Calculated properties

Task: estimate the PBE result for zincblende CuCl (+1.5% biaxial strain in the (110) plane).
Answer: strain energy Es 1.449 meV atom⁻¹ and mean biaxial stress (tension positive) 0.888 GPa

Task: estimate the r2SCAN result for a sheet of WSTe (+0.5% biaxial strain in its plane).
Answer: strain energy Es 0.582 meV atom⁻¹ and average in-plane stress (tensile positive) 0.716 N/m

Q: What does LDA give for TlGaTi2S6 [Pmm2] (+0.8% biaxial strain in the (001) plane)?
A: The strain energy Es is 0.867 meV atom⁻¹ and the mean biaxial stress (tension positive) is 0.822 GPa.

Q: What does CHGNet 0.3.0 (machine-learned potential) give for FeZnSSe [Cm] (+2.4% biaxial strain in the (001) plane) (remark: doubtful)?
A: The strain energy Es is 3.799 meV atom⁻¹ and the mean biaxial stress (tension positive) is 1.348 GPa.

Q: What does PBE give for MgCd2Zn2O5 [C2/m] (-2.25% uniaxial strain along [100], other dimensions held)?
A: The strain energy Es is 4.532 meV atom⁻¹ and the uniaxial stress (tension positive) is -5.407 GPa.

Q: What does PBE give for Ta2TiC3 [P-3m1] (-0.75% biaxial strain in the (11-20) plane)?
A: The strain energy Es is 2.466 meV atom⁻¹ and the mean biaxial stress (tension positive) is -4.832 GPa.

Task: estimate the MACE-MPA-0+D3(BJ) (machine-learned potential) result for Y2ZrO5 [C2/c] (+1.5% biaxial strain in the (001) plane).
Answer: strain energy Es 4.556 meV atom⁻¹ and mean biaxial stress (tension positive) 3.333 GPa

Q: What does PET-OMat-S (machine-learned potential) give for Ga2Al3P2As3 [Cm] (+2.4% biaxial strain in the (001) plane)?
A: The strain energy Es is 9.360 meV atom⁻¹ and the mean biaxial stress (tension positive) is 2.727 GPa.

Q: What does MACE-MPA-0 (machine-learned potential) give for T2-Mo5B2Si (-2.4% biaxial strain in the (001) plane)?
A: The strain energy Es is 25.40 meV atom⁻¹ and the mean biaxial stress (tension positive) is -13.89 GPa.

Q: What does PET-OMAD-S (machine-learned potential) give for WGeSi [C2/m] (+2.4% biaxial strain in the (010) plane, other dimensions held)?
A: The strain energy Es is 23.72 meV atom⁻¹ and the mean biaxial stress (tension positive) is 10.56 GPa.

Task: estimate the RPBE result for anatase TiO2 [I41/amd] (-1% biaxial strain in the (110) plane).
Answer: strain energy Es 1.474 meV atom⁻¹ and mean biaxial stress (tension positive) -1.999 GPa

Task: estimate the MACE-MPA-0 (machine-learned potential) result for GeSiN2O [Cm] (-0.5% biaxial strain in the (001) plane).
Answer: strain energy Es 0.595 meV atom⁻¹ and mean biaxial stress (tension positive) -1.454 GPa

Task: estimate the PET-MAD-S 1.6 (machine-learned potential) result for CsSnI2Br perovskite [P4/mmm] (-1.5% uniaxial strain along [100]).
Answer: strain energy Es 1.244 meV atom⁻¹ and uniaxial stress (tension positive) -0.610 GPa

Q: What does PET-OMat-S (machine-learned potential) give for Ti2GaAl [Cmmm] (+1.5% biaxial strain in the (100) plane)?
A: The strain energy Es is 4.296 meV atom⁻¹ and the mean biaxial stress (tension positive) is 2.860 GPa.

Task: estimate the PBEsol result for In4PAs3 [R3m] (+3% biaxial strain in the (0001) plane).
Answer: strain energy Es 17.21 meV atom⁻¹ and mean biaxial stress (tension positive) 3.232 GPa

Task: estimate the PBEsol result for Li5Cl4Br [Immm] (+2.4% biaxial strain in the (010) plane).
Answer: strain energy Es 3.366 meV atom⁻¹ and mean biaxial stress (tension positive) 1.375 GPa

Q: What does PET-OMat-S (machine-learned potential) give for SnSi2GeO8 [C2] (+3.6% uniaxial strain along [010])?
A: The strain energy Es is 2.072 meV atom⁻¹ and the uniaxial stress (tension positive) is 1.187 GPa.

Task: estimate the MACE-MPA-0 (machine-learned potential) result for ZrTi3Se8 [P-4m2] (-1% biaxial strain in the (100) plane).
Answer: strain energy Es 0.788 meV atom⁻¹ and mean biaxial stress (tension positive) -0.535 GPa

Task: estimate the GFN1-xTB (tight binding) result for In2Ga2AlP5 [Cm] (+1% biaxial strain in the (010) plane).
Answer: strain energy Es 1.944 meV atom⁻¹ and mean biaxial stress (tension positive) 1.317 GPa

Q: What does MEAM (force field) give for h-TiAl2 (+2.25% uniaxial strain along [001], other dimensions held)?
A: The strain energy Es is 4.947 meV atom⁻¹ and the uniaxial stress (tension positive) is 4.221 GPa.

Q: What does PBE give for SnSiO4 [C222_1] (+2.4% uniaxial strain along [100], other dimensions held)?
A: The strain energy Es is 0.350 meV atom⁻¹ and the uniaxial stress (tension positive) is 0.553 GPa.

Task: estimate the PET-OMAD-S+D3(BJ) (machine-learned potential) result for Ba2LaNbO6 [C2/m] (+2% biaxial strain in the (001) plane, other dimensions held).
Answer: strain energy Es 9.346 meV atom⁻¹ and mean biaxial stress (tension positive) 4.500 GPa

Task: estimate the PBEsol result for PdAuSn8 [C222] (-0.8% biaxial strain in the (010) plane) (remark: doubtful).
Answer: strain energy Es 1.202 meV atom⁻¹

Q: What does optB86b-vdW give for MoSeTe [R3m] (+1.2% biaxial strain in the (0001) plane)?
A: The strain energy Es is 3.476 meV atom⁻¹ and the mean biaxial stress (tension positive) is 2.024 GPa.

Task: estimate the HSE06 result for Pb4S3Se [R-3m] (-3% biaxial strain in the (0001) plane) (remark: doubtful: it includes the strain energy of another functional's geometry).
Answer: strain energy Es 23.34 meV atom⁻¹

Q: What does PBE give for CoNiSi4 [R-3m] (+4.5% uniaxial strain along [0001], other dimensions held) (remark: doubtful)?
A: The strain energy Es is 21.56 meV atom⁻¹.

Q: What does PBEsol give for alpha-CaF2 (-3% biaxial strain in the (001) plane)?
A: The strain energy Es is 16.04 meV atom⁻¹ and the mean biaxial stress (tension positive) is -6.111 GPa.

Task: estimate the r2SCAN result for W7Mo [P-4m2] (+2% uniaxial strain along [110], other dimensions held).
Answer: strain energy Es 9.295 meV atom⁻¹ and uniaxial stress (tension positive) 9.004 GPa

Q: What does PET-OMat-S (machine-learned potential) give for Si6GeC5 [P31m] (+1% biaxial strain in the (0001) plane)?
A: The strain energy Es is 3.375 meV atom⁻¹ and the mean biaxial stress (tension positive) is 4.429 GPa.

Q: What does SevenNet-l3i5 (machine-learned potential) give for rocksalt InAs [Fm-3m] (-0.8% biaxial strain in the (111) plane)?
A: The strain energy Es is 0.674 meV atom⁻¹ and the mean biaxial stress (tension positive) is -0.568 GPa.

Q: What does PET-MAD-S 1.6 (machine-learned potential) give for Sr2PtPd3As4 [Cm] (-2.4% biaxial strain in the (001) plane)?
A: The strain energy Es is 10.63 meV atom⁻¹ and the mean biaxial stress (tension positive) is -3.415 GPa.

Q: What does r2SCAN give for Sr2ZrTiO6 [I4/m] (-2.25% uniaxial strain along [110])?
A: The strain energy Es is 5.963 meV atom⁻¹ and the uniaxial stress (tension positive) is -6.428 GPa.